Computed values

Compound  System  Method  Remark  Result
a-In-Ga-O (cation ratio In:Ga = 1:5)  O atom (neighbours Ga at 1.85 Å (which has 4 O), Ga at 1.89 Å (3 O), Ga at 1.96 Å (6 O); 3.03 Å from the defect) at an O vacancy (charge +1; the missing O was bonded to 3 Ga; nearest metals Ga at 1.6 Å, Ga at 1.8 Å, Ga at 2.1 Å, Ga at 3.2 Å and Ga at 3.9 Å)  r²SCAN  a learned potential made the glass; this form is never the stable one in HSE06  s-orbital spin population in the atom's PAW sphere 0.005 electrons; p-projected spin density integrated over the atomic PAW sphere 0.064 electrons
amorphous Ga-Zn oxide (Ga:Zn = 5:1)  O atom (neighbours Ga at 1.86 Å (which has 5 O), Ga at 1.89 Å (3 O), Zn at 1.90 Å (4 O); 3.34 Å from the defect) at an O vacancy holding one H (charge 0; as H on metal; the missing O was bonded to 3 Ga; nearest metals Ga at 1.7 Å, Ga at 2.2 Å, Ga at 2.4 Å, Ga at 3.1 Å and Zn at 3.5 Å)  LAK on r²SCAN geometries  a learned potential made the glass; this form is never the stable one in HSE06  s-orbital spin population in the atom's PAW sphere 0.008 electrons; p-projected spin density integrated over the atomic PAW sphere 0.076 electrons
a-In-Zn-O (cation ratio In:Zn = 2:1)  In atom (neighbours O at 2.06, 2.12, 2.14 and 2.38 Å; nearest metal Zn at 2.93 Å; 1.84 Å from the defect) with the most spin in its sphere at an O vacancy (charge +1; the missing O was bonded to 3 In; nearest metals In at 1.8 Å, In at 2.3 Å, In at 3.4 Å, In at 3.6 Å and In at 3.7 Å)  LAK on r²SCAN geometries  a learned potential made the glass; it may ionize in a larger cell; this form is never the stable one in HSE06  s-orbital spin population in the atom's PAW sphere 0.124 electrons; p-projected spin density integrated over the atomic PAW sphere 0.083 electrons; d-orbital spin population in the atom's PAW sphere -0.001 electrons
InGaZnO4 (amorphous, low density, 4.75 g/cm³)  Ga atom (neighbours O at 1.80, 1.83, 1.89 and 1.91 Å; nearest metal Zn at 3.04 Å; 2.96 Å from the defect) at interstitial H (charge 0; as H on metal; nearest metals In at 1.8 Å, Ga at 3.0 Å, Ga at 3.6 Å, Zn at 3.6 Å and Zn at 4.3 Å)  r²SCAN  a learned potential made the glass; the structure isn't a minimum in HSE06; this form is never the stable one in HSE06  s-orbital spin population in the atom's PAW sphere -0.002 electrons; p-projected spin density integrated over the atomic PAW sphere -0.002 electrons; d-orbital spin population in the atom's PAW sphere 0.001 electrons
amorphous In-Ga-Zn-O (In:Ga:Zn = 2:1:2)  In atom (neighbours O at 2.12, 2.15, 2.17, 2.20 and 2.24 Å; nearest metal Ga at 2.96 Å; 2.19 Å from the defect) at an O vacancy (charge +1; the missing O was bonded to 2 In and 2 Zn; nearest metals Zn at 1.8 Å, Zn at 1.9 Å, In at 2.2 Å, In at 2.6 Å and Ga at 3.3 Å)  HSE06 on r²SCAN geometries  a learned potential made the glass; it may ionize in a larger cell; this form is never the stable one in HSE06  s-orbital spin population in the atom's PAW sphere 0.011 electrons; p-projected spin density integrated over the atomic PAW sphere 0.011 electrons; d-orbital spin population in the atom's PAW sphere 0.006 electrons
amorphous In-Ga-Zn-O (In:Ga:Zn = 4:1:1)  Zn atom (neighbours O at 1.87, 1.91 and 1.93 Å; nearest metal In at 3.05 Å; 1.96 Å from the defect) at an O vacancy holding one H (charge 0; as H on metal; the missing O was bonded to 1 In and 2 Ga; nearest metals In at 1.9 Å, Zn at 2.0 Å, In at 2.4 Å, In at 2.5 Å and Ga at 3.4 Å)  HSE06 on r²SCAN geometries  a learned potential made the glass; the structure isn't a minimum in HSE06; this form is never the stable one in HSE06  s-orbital spin population in the atom's PAW sphere 0.003 electrons; p-projected spin density integrated over the atomic PAW sphere 0.016 electrons; d-orbital spin population in the atom's PAW sphere 0.016 electrons
amorphous Ga-Zn oxide (Ga:Zn = 1:1)  Ga atom (neighbours O at 1.79, 1.83 and 1.86 Å; nearest metal Zn at 2.78 Å; 1.91 Å from the defect) with the most spin in its sphere at an O vacancy (charge +1; the missing O was bonded to 1 Ga and 2 Zn; nearest metals Zn at 1.7 Å, Ga at 1.9 Å, Zn at 2.1 Å, Ga at 3.1 Å and Ga at 3.4 Å)  HSE06 on r²SCAN geometries  a learned potential made the glass; this form is never the stable one in HSE06  s-orbital spin population in the atom's PAW sphere 0.060 electrons; p-projected spin density integrated over the atomic PAW sphere 0.099 electrons; d-orbital spin population in the atom's PAW sphere 0.015 electrons
amorphous In-Zn oxide (In:Zn = 1:5)  Zn atom (neighbours O at 1.93, 1.96, 2.16 and 2.18 Å; H at 1.64 Å; nearest metal Zn at 2.83 Å; 1.64 Å from the defect) at interstitial H (charge 0; as H on metal; nearest metals Zn at 1.6 Å, Zn at 1.8 Å, In at 2.7 Å, Zn at 2.9 Å and Zn at 2.9 Å)  HSE06 on r²SCAN geometries  a learned potential made the glass; the structure isn't a minimum in HSE06; this form is never the stable one in HSE06  s-orbital spin population in the atom's PAW sphere -0.001 electrons; p-projected spin density integrated over the atomic PAW sphere 0.006 electrons; d-orbital spin population in the atom's PAW sphere 0.063 electrons
a-Ga-Zn-O (cation ratio Ga:Zn = 1:5)  Zn atom (neighbours O at 1.88, 1.94 and 2.21 Å; nearest metal Zn at 2.80 Å; 1.83 Å from the defect) at an O vacancy (charge +1; the missing O was bonded to 1 Ga and 2 Zn; nearest metals Ga at 1.8 Å, Zn at 1.8 Å, Zn at 1.8 Å, Zn at 3.1 Å and Zn at 3.4 Å)  LAK on r²SCAN geometries  a learned potential made the glass; this form is never the stable one in HSE06  s-orbital spin population in the atom's PAW sphere 0.018 electrons; p-projected spin density integrated over the atomic PAW sphere 0.027 electrons; d-orbital spin population in the atom's PAW sphere 0.017 electrons
amorphous Ga2O3 (a-Ga2O3)  O atom (neighbours Ga at 1.89 Å (which has 5 O), Ga at 1.89 Å (4 O), Ga at 1.94 Å (4 O); 2.77 Å from the defect) at an O vacancy (charge +1; the missing O was bonded to 3 Ga; nearest metals Ga at 1.7 Å, Ga at 2.1 Å, Ga at 2.4 Å, Ga at 2.6 Å and Ga at 3.3 Å)  HSE06 on r²SCAN geometries  a learned potential made the glass; this form is never the stable one in HSE06  s-orbital spin population in the atom's PAW sphere 0.008 electrons; p-projected spin density integrated over the atomic PAW sphere 0.049 electrons
amorphous In-Ga-Zn oxide (In:Ga:Zn = 1:2:1)  Zn atom (neighbours O at 1.94, 1.97, 2.01 and 2.05 Å; nearest metal In at 2.96 Å; 4.78 Å from the defect) at an O vacancy holding two H (charge +1; as H2; the missing O was bonded to 1 In, 1 Ga and 1 Zn; nearest metals Ga at 2.0 Å, Zn at 2.0 Å, In at 2.9 Å, Ga at 3.1 Å and Ga at 3.2 Å)  r²SCAN  a learned potential made the glass; this form is never the stable one in HSE06  s-orbital spin population in the atom's PAW sphere 0.003 electrons; p-projected spin density integrated over the atomic PAW sphere 0.002 electrons; d-orbital spin population in the atom's PAW sphere 0.001 electrons
a-In-Ga-O (cation ratio In:Ga = 2:1)  In atom (neighbours O at 2.06, 2.08, 2.15, 2.21, 2.25 and 2.57 Å; nearest metal In at 3.11 Å; 5.37 Å from the defect) at an O vacancy (charge +1; the missing O was bonded to 3 In and 1 Ga; nearest metals In at 1.9 Å, In at 2.1 Å, Ga at 2.2 Å, In at 2.7 Å and Ga at 3.3 Å)  r²SCAN  a learned potential made the glass; this form is never the stable one in HSE06  s-orbital spin population in the atom's PAW sphere 0.002 electrons; p-projected spin density integrated over the atomic PAW sphere 0.001 electrons; d-orbital spin population in the atom's PAW sphere 0.001 electrons
amorphous In-Ga-Zn oxide (In:Ga:Zn = 3:1:1)  O atom (neighbours Ga at 1.85 Å (which has 3 O), Ga at 1.89 Å (4 O), In at 2.24 Å (4 O); 2.6 Å from the defect) at an O vacancy holding one H (charge 0; as H on metal; the missing O was bonded to 2 In, 1 Ga and 1 Zn; nearest metals In at 2.0 Å, In at 2.1 Å, In at 2.5 Å, Zn at 2.6 Å and Ga at 3.2 Å)  HSE06 on r²SCAN geometries  a learned potential made the glass; this form is never the stable one in HSE06  s-orbital spin population in the atom's PAW sphere 0.006 electrons; p-projected spin density integrated over the atomic PAW sphere 0.042 electrons
amorphous In-Ga-Zn-O (In:Ga:Zn = 1:3:6)  In atom (neighbours O at 2.06, 2.11, 2.13, 2.18 and 2.22 Å; nearest metal Zn at 2.99 Å; 3.53 Å from the defect) at an O vacancy (charge +1; the missing O was bonded to 3 In and 1 Zn; nearest metals In at 2.3 Å, Zn at 2.5 Å, In at 2.5 Å, In at 2.6 Å and In at 3.0 Å)  r²SCAN  a learned potential made the glass; it may ionize in a larger cell; this form is never the stable one in HSE06  s-orbital spin population in the atom's PAW sphere 0.004 electrons; p-projected spin density integrated over the atomic PAW sphere 0.000 electrons; d-orbital spin population in the atom's PAW sphere 0.000 electrons
amorphous In-Ga-Zn-O (In:Ga:Zn = 5:1:6)  In atom (neighbours O at 2.13, 2.15, 2.15, 2.20, 2.22 and 2.42 Å; nearest metal Zn at 3.02 Å; 4.27 Å from the defect) at an O vacancy (charge +1; the missing O was bonded to 1 In, 1 Ga and 2 Zn; nearest metals Zn at 1.8 Å, Zn at 1.8 Å, In at 2.6 Å, Ga at 2.9 Å and Zn at 3.5 Å)  HSE06 on r²SCAN geometries  a learned potential made the glass; it may ionize in a larger cell; this form is never the stable one in HSE06  s-orbital spin population in the atom's PAW sphere 0.002 electrons; p-projected spin density integrated over the atomic PAW sphere 0.000 electrons; d-orbital spin population in the atom's PAW sphere 0.000 electrons
amorphous In-Ga-Zn oxide (In:Ga:Zn = 1:3:2)  O atom (neighbours Ga at 1.83 Å (which has 4 O), Zn at 1.97 Å (4 O), In at 2.16 Å (4 O); 4.45 Å from the defect) at an O vacancy holding one H (charge 0; as H on metal; the missing O was bonded to 1 In, 1 Ga and 2 Zn; nearest metals Ga at 1.6 Å, Zn at 1.9 Å, In at 2.6 Å, Zn at 2.6 Å and Zn at 3.6 Å)  LAK on r²SCAN geometries  a learned potential made the glass; it may ionize in a larger cell; this form is never the stable one in HSE06  s-orbital spin population in the atom's PAW sphere 0.009 electrons; p-projected spin density integrated over the atomic PAW sphere 0.060 electrons
amorphous In-Ga-Zn-O (In:Ga:Zn = 3:1:2)  H atom (neighbours Zn at 1.74 Å (which has 4 O), In at 1.87 Å (5 O), In at 2.37 Å (5 O); nearest O at 2.60 and 2.63 Å) at an O vacancy holding one H (charge 0; as H on metal; the missing O was bonded to 2 In, 1 Ga and 1 Zn; nearest metals Zn at 1.9 Å, Ga at 2.0 Å, In at 2.1 Å, In at 2.2 Å and Ga at 3.7 Å)  LAK on r²SCAN geometries  a learned potential made the glass; it may ionize in a larger cell; this form is never the stable one in HSE06  s-orbital spin population in the atom's PAW sphere 0.014 electrons
amorphous In-Ga-Zn-O (In:Ga:Zn = 2:3:1)  In atom (neighbours O at 2.09, 2.13, 2.14, 2.15 and 2.30 Å; nearest metal Ga at 3.18 Å; 4.09 Å from the defect) at an O vacancy (charge +1; the missing O was bonded to 1 In and 2 Ga; nearest metals Ga at 1.7 Å, In at 2.1 Å, Ga at 2.6 Å, Ga at 2.6 Å and Ga at 3.4 Å)  r²SCAN  a learned potential made the glass; this form is never the stable one in HSE06  s-orbital spin population in the atom's PAW sphere 0.001 electrons; p-projected spin density integrated over the atomic PAW sphere 0.000 electrons; d-orbital spin population in the atom's PAW sphere 0.000 electrons
amorphous In-Ga-Zn-O (In:Ga:Zn = 2:1:1)  In atom (neighbours O at 2.11, 2.17, 2.19, 2.19, 2.22 and 2.23 Å; nearest metal Ga at 3.02 Å; 3.42 Å from the defect) at interstitial H (charge 0; as H on metal; nearest metals Ga at 1.9 Å, Zn at 2.6 Å, Ga at 2.7 Å, Ga at 2.8 Å and In at 2.9 Å)  r²SCAN  a learned potential made the glass; this form is never the stable one in HSE06  s-orbital spin population in the atom's PAW sphere -0.001 electrons; p-projected spin density integrated over the atomic PAW sphere -0.001 electrons; d-orbital spin population in the atom's PAW sphere 0.000 electrons
a-In-Ga-O (cation ratio In:Ga = 1:1)  In atom (neighbours O at 2.11, 2.12, 2.16, 2.18, 2.27 and 2.54 Å; nearest metal In at 3.21 Å; 4.76 Å from the defect) at an O vacancy (charge +1; the missing O was bonded to 1 In and 2 Ga; nearest metals Ga at 1.9 Å, Ga at 2.0 Å, In at 2.5 Å, In at 2.9 Å and Ga at 3.2 Å)  HSE06 on r²SCAN geometries  a learned potential made the glass; it may ionize in a larger cell; this form is never the stable one in HSE06  s-orbital spin population in the atom's PAW sphere 0.005 electrons; p-projected spin density integrated over the atomic PAW sphere 0.003 electrons; d-orbital spin population in the atom's PAW sphere 0.001 electrons
amorphous In-Ga-Zn-O (In:Ga:Zn = 1:1:4)  In atom (neighbours O at 2.00, 2.09, 2.10 and 2.11 Å; nearest metal Zn at 3.15 Å; 2.5 Å from the defect) at an O vacancy (charge +1; the missing O was bonded to 1 In, 1 Ga and 2 Zn; nearest metals Ga at 1.8 Å, Zn at 2.2 Å, In at 2.5 Å, Zn at 2.6 Å and Zn at 3.2 Å)  LAK on r²SCAN geometries  a learned potential made the glass; this form is never the stable one in HSE06  s-orbital spin population in the atom's PAW sphere 0.000 electrons; p-projected spin density integrated over the atomic PAW sphere -0.001 electrons; d-orbital spin population in the atom's PAW sphere 0.002 electrons
amorphous In-Ga oxide (In:Ga = 1:2)  O atom (neighbours Ga at 1.87 Å (which has 4 O), Ga at 1.88 Å (3 O), Ga at 2.05 Å (5 O); 3.03 Å from the defect) at an O vacancy (charge +1; the missing O was bonded to 2 Ga; nearest metals Ga at 1.7 Å, Ga at 1.9 Å, Ga at 2.6 Å, In at 3.3 Å and In at 3.6 Å)  LAK on r²SCAN geometries  a learned potential made the glass; this form is never the stable one in HSE06  s-orbital spin population in the atom's PAW sphere 0.004 electrons; p-projected spin density integrated over the atomic PAW sphere 0.078 electrons
amorphous In-Ga-Zn-O (In:Ga:Zn = 2:2:1)  Ga atom (neighbours O at 1.80, 1.91, 2.02, 2.03 and 2.04 Å; nearest metal Ga at 2.82 Å; 3.0 Å from the defect) at interstitial H (charge 0; as H on metal; nearest metals Zn at 2.0 Å, Zn at 2.1 Å, Ga at 2.8 Å, Zn at 2.9 Å and Ga at 3.0 Å)  HSE06 on r²SCAN geometries  a learned potential made the glass; this form is never the stable one in HSE06  s-orbital spin population in the atom's PAW sphere -0.001 electrons; p-projected spin density integrated over the atomic PAW sphere -0.001 electrons; d-orbital spin population in the atom's PAW sphere 0.000 electrons
amorphous In-Ga-Zn-O (In:Ga:Zn = 1:4:1)  Ga atom (neighbours O at 1.79, 1.81 and 1.83 Å; nearest metal Ga at 2.92 Å; 1.91 Å from the defect) at an O vacancy (charge +1; the missing O was bonded to 2 Ga and 1 Zn; nearest metals Ga at 1.8 Å, Ga at 1.9 Å, Zn at 2.2 Å, Zn at 3.6 Å and Zn at 3.7 Å)  HSE06 on r²SCAN geometries  a learned potential made the glass; this form is never the stable one in HSE06  s-orbital spin population in the atom's PAW sphere 0.029 electrons; p-projected spin density integrated over the atomic PAW sphere 0.055 electrons; d-orbital spin population in the atom's PAW sphere 0.012 electrons